At the r2SCAN meta-GGA level, tetragonal La₄Co₃RuSi₄ in #115 shows an average QTAIM charge of La of 1.21 e, an average QTAIM charge of Co of -0.51 e, an average QTAIM charge of Ru of -1.21 e and an average QTAIM charge of Si of -0.52 e.

At the r2SCAN meta-GGA level, monoclinic Bi₂MgPdO₆ in #14 shows an average QTAIM charge of Bi of 1.95 e, an average QTAIM charge of Mg of 1.76 e, an average QTAIM charge of Pd of 1.47 e and an average QTAIM charge of O of -1.19 e.

According to r2SCAN meta-GGA, NiRu3P8 in P2/m has an average QTAIM charge of Ni of 0.25 e, an average QTAIM charge of Ru of 0.18 e and an average QTAIM charge of P of -0.10 e.

According to r²SCAN+rVV10, orthorhombic CrAsSe₃ in #62 has an average QTAIM charge of Cr of 1.24 e, an average QTAIM charge of As of 0.60 e and an average QTAIM charge of Se of -0.61 e.

At the r2SCAN meta-GGA level, orthorhombic Fe₂Pd₆Zn in #69 shows an average QTAIM charge of Fe of 0.80 e, an average QTAIM charge of Pd of -0.35 e and an average QTAIM charge of Zn of 0.47 e.

At the r2SCAN meta-GGA level, monoclinic Sc₂GaC in #15 shows an average QTAIM charge of Sc of 1.65 e, an average QTAIM charge of Ga of -1.08 e and an average QTAIM charge of C of -2.21 e.

At the r2SCAN meta-GGA level, La3BeAlS7 in P63 shows an average QTAIM charge of La of 1.95 e, an average QTAIM charge of Be of 1.68 e, an average QTAIM charge of Al of 2.36 e and an average QTAIM charge of S of -1.41 e.

According to r2SCAN meta-GGA, trigonal HfZrP₂ in #164 has an average QTAIM charge of Hf of 1.78 e, an average QTAIM charge of Zr of 1.71 e and an average QTAIM charge of P of -1.74 e.